First-principles data

Cd3Li (Pm-3m) by r2SCAN, for the best-conducting or the mean polarisation → E_pl of the lowest plasmon mode (best-conducting or average polarization) 8.34 eV
AgAu3Rb3 (Imm2) by r2SCAN, for the best-conducting or the mean polarisation → E_pl of the lowest plasmon mode (best-conducting or average polarization) 6.20 eV
F4NO3Ti4 (P4/mmm) by r2SCAN, for the best-conducting or the mean polarisation (remark: above a zero of ε1 at 0.69 eV that is too damped to count) → E_pl of the lowest plasmon mode (best-conducting or average polarization) 11.23 eV
Ca3Si4Y (Pmm2) by r2SCAN, for the best-conducting or the mean polarisation (remark: above a zero of ε1 at 1.19 eV that is too damped to count) → E_pl of the lowest plasmon mode (best-conducting or average polarization) 13.54 eV
Hf3Ti (P63/mmc), wavelength: 633, thickness: 10 by r2SCAN, for the best-conducting or the mean polarisation (remark: above a zero of ε1 at 0.55 eV that is too damped to count) → E_pl of the lowest plasmon mode (best-conducting or average polarization) 16.56 eV
Ca4Pd (I4/mmm) by r2SCAN, for the best-conducting or the mean polarisation (remark: above a zero of ε1 at 4.25 eV that is too damped to count) → E_pl of the lowest plasmon mode (best-conducting or average polarization) 7.30 eV
AuLiSn (P6_3/mmc) by r2SCAN, for the best-conducting or the mean polarisation (remark: above a zero of ε1 at 5.34 eV that is too damped to count) → E_pl of the lowest plasmon mode (best-conducting or average polarization) 10.29 eV
W3O8 (Cmmm) by r2SCAN, for the best-conducting or the mean polarisation → E_pl of the lowest plasmon mode (best-conducting or average polarization) 2.43 eV
Cu5Ga2NiS8 (P-42m) by r2SCAN, for the best-conducting or the mean polarisation → E_pl of the lowest plasmon mode (best-conducting or average polarization) 1.93 eV
Cu3NiS5Si (P1), wavelength: 555, thickness: 200 by r2SCAN, for the best-conducting or the mean polarisation (remark: above a zero of ε1 at 1.84 eV that is too damped to count) → E_pl of the lowest plasmon mode (best-conducting or average polarization) 19.33 eV
half-Heusler MgPtSn by r2SCAN, for the best-conducting or the mean polarisation → E_pl of the lowest plasmon mode (best-conducting or average polarization) 2.86 eV
Ca4GeMn (P4/nmm) by r2SCAN, for the best-conducting or the mean polarisation (remark: above a zero of ε1 at 0.18 eV that is too damped to count) → E_pl of the lowest plasmon mode (best-conducting or average polarization) 10.85 eV
FN2Nb2O (Cmmm) by r2SCAN, for the best-conducting or the mean polarisation → E_pl of the lowest plasmon mode (best-conducting or average polarization) 1.90 eV
Bi2LiMgSn2Y2 (P-4m2) by r2SCAN+rVV10, for the best-conducting or the mean polarisation (remark: above a zero of ε1 at 1.20 eV that is too damped to count) → E_pl of the lowest plasmon mode (best-conducting or average polarization) 13.75 eV
CrTc2Ti (Fm-3m) by r2SCAN, for the best-conducting or the mean polarisation (remark: above a zero of ε1 at 0.32 eV that is too damped to count) → E_pl of the lowest plasmon mode (best-conducting or average polarization) 11.19 eV
Ca3InLaO4 (I4mm) by r2SCAN, for the best-conducting or the mean polarisation (remark: above a zero of ε1 at 0.46 eV that is too damped to count) → E_pl of the lowest plasmon mode (best-conducting or average polarization) 12.78 eV
Al2Cl2W (I4/mmm) by r2SCAN, for the best-conducting or the mean polarisation (remark: above a zero of ε1 at 1.28 eV that is too damped to count) → E_pl of the lowest plasmon mode (best-conducting or average polarization) 21.02 eV
AgAsSb2 (P4mm) by r2SCAN, for the best-conducting or the mean polarisation → E_pl of the lowest plasmon mode (best-conducting or average polarization) 15.49 eV
Ga2Li (R-3m) by r2SCAN, for the best-conducting or the mean polarisation → E_pl of the lowest plasmon mode (best-conducting or average polarization) 13.39 eV
AlC2W (P6_3/mmc) by r2SCAN, for the best-conducting or the mean polarisation (remark: above a zero of ε1 at 1.54 eV that is too damped to count) → E_pl of the lowest plasmon mode (best-conducting or average polarization) 23.53 eV
AsTe3Y4 (Pm-3m) by r2SCAN, for the best-conducting or the mean polarisation → E_pl of the lowest plasmon mode (best-conducting or average polarization) 1.80 eV
Cd4GaHg2Li (I4/mcm) by r2SCAN, for the best-conducting or the mean polarisation → E_pl of the lowest plasmon mode (best-conducting or average polarization) 8.41 eV
Cu2Ge2Sr (I4/mmm) by r2SCAN+rVV10, for the best-conducting or the mean polarisation (remark: above a zero of ε1 at 1.90 eV that is too damped to count) → E_pl of the lowest plasmon mode (best-conducting or average polarization) 13.99 eV
CaP3Th3 (Pm-3m) by r2SCAN, for the best-conducting or the mean polarisation (remark: above a zero of ε1 at 1.59 eV that is too damped to count) → E_pl of the lowest plasmon mode (best-conducting or average polarization) 12.63 eV
Bi7Te (Pnnm), wavelength: 633, thickness: 10 by r2SCAN+rVV10, for the best-conducting or the mean polarisation → E_pl of the lowest plasmon mode (best-conducting or average polarization) 14.08 eV
Cs7Rb2AuO (Cmcm), wavelength: 633, thickness: 10 by r2SCAN, for the best-conducting or the mean polarisation → E_pl of the lowest plasmon mode (best-conducting or average polarization) 2.00 eV
In2Sn3Bi2 (Pnnm) by r2SCAN+rVV10, for the best-conducting or the mean polarisation → E_pl of the lowest plasmon mode (best-conducting or average polarization) 13.22 eV
Ca3IrLa (Pm-3m) by r2SCAN, for the best-conducting or the mean polarisation (remark: above a zero of ε1 at 0.56 eV that is too damped to count) → E_pl of the lowest plasmon mode (best-conducting or average polarization) 5.92 eV
Cs2K2ORb2 (I4_1/acd), wavelength: 633, thickness: 10 by r2SCAN, for the best-conducting or the mean polarisation → E_pl of the lowest plasmon mode (best-conducting or average polarization) 2.58 eV
Na2Nd2TbTe2Se3 (R3m), wavelength: 633, thickness: 10 by r2SCAN, for the best-conducting or the mean polarisation → E_pl of the lowest plasmon mode (best-conducting or average polarization) 1.06 eV, photon energy at which the imaginary part of the interband dielectric function reaches 1 (highest-conductivity polarization or polarization average) 0.92 eV
AlN8Si2Ti4 (R3m), wavelength: 555, thickness: 200 by PBEsol, for the best-conducting or the mean polarisation → E_pl of the lowest plasmon mode (best-conducting or average polarization) 1.78 eV
Ba2MnTe6 (Amm2), wavelength: 633, thickness: 10 by r2SCAN+rVV10, for the best-conducting or the mean polarisation (remark: above a zero of ε1 at 2.59 eV that is too damped to count) → E_pl of the lowest plasmon mode (best-conducting or average polarization) 12.55 eV